Computed values

[DFT (r2SCAN)] O impurity in the Σ5 (001) twist GB of fcc Al, one solute atom per 0.80 nm² (remark: not checked against measurements): free-surface segregation energy from an interstitial site in bulk Al (negative if bound) (solute at its most stable site on either fracture surface) = -0.12 eV